Calculations on wurtzite GaN with Gd on 4.17% of the cation sites (stress-free, one quasi-random Ga46Gd2N48 cell, uniform polarization reversal through the layered hexagonal structure) with r²SCAN yield a P$_{s}$ along c (ΔP/2) of 130.6 μC/cm².

Calculations on the gas-phase ion-pair formation e⁻ + GeHMeCl → GeMeCl⁺ + H⁻ + e⁻ with PBE0-D3(BJ)//ωB97X-D3(BJ) (remark: not checked against measurements) yield a thermochemical onset at 0 K of 9.94 eV.

With RPBE ΔSCF on r2SCAN+rVV10 geometries, we obtain for a surface Ru atom (bonded to 6 Al and 4 Ru, and to O of the adsorbate; 0.1 Å above the adsorbate-free surface's top heavy atom; one of 4 alike) beside intact adsorbed RuO4 on pristine RuAl (110) facet (coverage 1.00 per nm²) (remark: its lab check passed, but had no case like this; partly dissociated, with a bond stretched by over 18%; its calibration, in a metal, may not carry over; at best metastable, as a reacted form is lower) a Ru 3d5/2 BE (vs. E$_{F}$, one-point calibration to experiment) of 278.96 eV.

With ωB97M-V//ωB97X-D3(BJ), we obtain for the gas-phase dissociative electron attachment e⁻ + Zr(MeCp)2Me → Zr(MeCp)2 + CH3⁻ (remark: not checked against measurements) a thermochemical onset at 0 K of 2.97 eV.

Calculations on the reaction SiCl* + H* → HCl* + Si* on Ru/Si-terminated CsCl-type RuSi(110) with RPBE//rev-vdW-DF2 yield an activation barrier with respect to the separately adsorbed reactants of 1.67 eV.

With rev-vdW-DF2, we obtain for MoCl$_{2}$* dissociation to MoCl* + Cl* on N/Mo(110) with 7.1 N atoms/nm² (1.12 nm² cell) (remark: this method missed its lab check on clean surfaces' barriers; the layer rearranges into a higher form than its reference, and a lower one may exist; the saddle has no imaginary mode on a rigid slab) a forward activation barrier from the adsorbed reactant of 0.01 eV and a reverse reaction barrier with respect to separately adsorbed products of 0.25 eV.

With transition-state theory on optB88-vdW//r2SCAN+rVV10, we obtain for the reaction N-H* + Hf(NMe2)4 → N-Hf(NMe2)3* + HNMe2 (Hf(NMe2)4 = tetrakis(dimethylamido)hafnium) at a full inhibitor layer of HCOOH (bound by HCOOH + NH2* → CHO2* + NH3; 4.3 per nm²), less one molecule per cell, on a-Si$_{3}$N$_{4}$ with an areal density of 4.3 per nm² for NH$_{2}$ and 4.3 per nm² for NH (1.16 nm² cell, gas at 10 Pa) (remark: not checked against measurements; an unconfirmed saddle; its edge-sharing tetrahedra may be unusually reactive; one patch of a glass that a learned potential made; other bonds change too; the separated products may be too high; the slab has a lower form; with estimated vibrations) a common logarithm of the net per-site reaction rate in s⁻¹ at 150 °C, competition from other reactions ignored of 0.4, a common logarithm of the net per-site reaction rate in s⁻¹ at 250 °C, competition from other reactions ignored of -0.8 and a common logarithm of the net per-site reaction rate in s⁻¹ at 350 °C, competition from other reactions ignored of -1.6.

With HSE06 on r2SCAN geometries, we obtain for an O atom (bonded to 3 Ga at 1.83 to 1.88 Å) in amorphous In-Ga-O with In:Ga = 1:1 (defect-free, quenched sample 2) (remark: such values missed their lab check; a learned potential made the glass) a nuclear quadrupole coupling constant C_Q of ¹⁷O of 6.20 MHz.

Calculations on the reaction O-H* + HfCp2Cl2 → O-Hf(C5H5)2Cl* + HCl (HfCp2Cl2 = dichlorobis(cyclopentadienyl)hafnium) at a full inhibitor layer of bis(dimethylamino)dimethylsilane (bound by SiMe2(NMe2)2 + H* → SiC4H12N* + C2H7N; 2.1 per nm²) on a-SiO$_{2}$ slab with 4.1 surface OH per nm² (1.45 nm² cell) with HSE06-D3(BJ)//r2SCAN+rVV10 (remark: not checked against measurements; an unconfirmed saddle; one patch of a glass that a learned potential made; the slab has a lower form) yield an E$_{TS}$ − E(separated reactants) of 0.95 eV, a reaction barrier from the adsorbed state of 1.90 eV and an E$_{TS}$(inhibited) − E$_{TS}$(uninhibited), each at its best site of 1.41 eV.

Calculations on a single gas-phase pair of neutral Ag and La atoms (lowest electronic state found, head-on collision, by centre-of-mass energy) with scalar-relativistic LDA (remark: not checked against measurements) yield a minimum approach distance at an energy of 1000 eV of 0.724 angstrom and a minimum approach distance at an energy of 3000 eV of 0.526 angstrom.

Calculations on the reaction of adsorbed cyclo[C(CC)CCC(CH$_{2}$)CHCH] with adsorbed O to adsorbed cyclo[C(CC)CCC(CH)CHCH] and OH on Ru(10$\bar{1}$5) with RPBE//rev-vdW-DF2 (remark: not checked against measurements) yield an energy of reaction with all species adsorbed separately of 0.75 eV.

With ωB97M-V//r2SCAN+rVV10, we obtain for the etch step *Hf + *OH + HI(g) → *Hf-I + H2O(g) (HI turning OH into H2O) on amorphous HfO2 with 6.7 OH per nm² (1.19 nm² cell) (remark: not checked against measurements; no saddle was found; one patch of a glass that a learned potential made) an E$_{a}$,overall (largest rise from any state to a later one, incl. desorption) of 0.77 eV.